Simulation summary

## HfO2 (space group Pca21), Si on Hf's site next to Ti on Hf's site
HSE06 results
remark: another spin is within 0.1 eV
net spin moment (charge -2): 0 μB
net spin moment (charge -3): 1 μB